Formula & Space group & Functional & Remark & Mixing energy relative to MgTe and MgS in the P42/mnm structure [meV/atom] \\
\hline
orthorhombic ordered MgTe$_{0.5}$S$_{0.5}$ & Cmmm & r2SCAN & doubtful: the cell and its end members may not have kept one structure & 24.32 \\